Calculated properties

crystal	space group	case	method	remark	highest-frequency Γ mode without LO–TO splitting [cm⁻¹]
monoclinic ordered Al$_2$Te$_{0.5}$Se$_{2.5}$	C2, #5	-	PBEsol	without LO-TO splitting	353
orthorhombic AlMnSb$_2$O$_8$	Cmmm, #65	-	PET-OMat-S (machine-learned potential)	without LO-TO splitting	736
Co2Pt3	C2/m	-	PBEsol	without LO-TO splitting	219
hexagonal YHgPb	P6$_3$mc, #186	-	PBEsol	without LO-TO splitting	165
orthorhombic VCr$_2$B$_4$	Immm, #71	-	MACE-MPA-0 (machine-learned potential)	without LO-TO splitting	868
Sc4SnSe3	Cmmm	-	HISS	without LO-TO splitting	262
tetragonal Hg$_2$Cd$_5$S$_7$	I$\bar{4}$m2, #119	-	HSE06	without LO-TO splitting	294
tetragonal SiH$_8$	I$\bar{4}$m2, #119	at 1 GPa	HSE06+D3	without LO-TO splitting	4340